DFT results

- AlSc₂N₃(001) slab [No. 139], 6.5 Å thick film: r2SCAN surface energy 1.09 J/m2
- rutile (TiO₂), (001) face, 5.9 Å thick film: r2SCAN (remark: doubtful: it includes the strain energy of another functional's geometry) surface energy 1.26 J/m2; vs lab value: TiO2 (rutile, P42/mnm): mean surface energy = 2.2 J/m² (surface enthalpy)
- Sc₂Ge₂S₅ [No. 164], 2D sheet, 2 monolayers: rev-vdW-DF2 mean distance to the nearest neighbour 2.598 Å, height between the outermost atoms 27.31 Å, mean spacing of the layers 15.16 Å
- AlSe [No. 12], 2D sheet, 2 monolayers: HSE06@PBE computed band gap 2.17 eV
- RuCo₃Al₄ [No. 123]: PBE density of states within about 0.2 eV of the Fermi level 0.378 states/eV per atom
- TaSiC2 [R3m], B substituting for Si, 1 in 7: PBE (remark: doubtful) density of states within about 0.4 eV of the Fermi level 0.342 states/eV per atom
- vacancy-ordered double perovskite Cs₂SnI₆, neutral vacant Cs site (VCs), 36-atom host supercell: r2SCAN+D3(BJ) largest spin moment on one atom 0.030 μB
- AgI [Fm-3m]: PBEsol lattice constant a 5.984 Å, density 7.277 g/cm³, mean distance to the nearest neighbour 2.992 Å, mean distance from I to its 6 nearest neighbours 2.992 Å; vs lab value: AgI (phase not stated): density = 5.68 g/cm³ (298 K)
- L12 Pd3Sn [Pm-3m], neutral Sn vacancy, 32-atom cell, Sn-rich: PBE formation energy 3.42 eV
- Cu₂SnBi(112̄0) slab [No. 187], 8.5 Å thick film: optB88-vdW (remark: doubtful) density of states within about 0.2 eV of the Fermi level 0.405 states/eV per atom
- CuAu-ordered Al₀.₅Ga₀.₅As: GW (G0W0 from PBE) computed band gap 1.72 eV
- RuPt(112̄0) slab [No. 187], 8.2 Å thick film: PBEsol density of states within about 0.2 eV of the Fermi level 1.416 states/eV per atom